According to DFT-r2SCAN, an O atom (bonded to 1 In and 3 Zn; to 1 In and 4 Zn without the defect; 3.76 Å from the defect) at interstitial H (charge -1; as a hydroxyl; nearest metals Zn at 2.3 Å, Zn at 2.4 Å, In at 2.7 Å, Zn at 2.7 Å and Zn at 2.8 Å) in indium zinc oxide (amorphous, 1 In per 3 Zn) (remark: such values missed their lab check; a learned potential made the glass; it may ionize in a larger cell; metals trap two of the electrons, and in HSE06 such forms are almost never as stable as charge +1; the sign means little, as η is near 1) has a C_Q(¹⁷O) of -3.06 MHz and a quadrupolar asymmetry parameter ηQ of 0.99.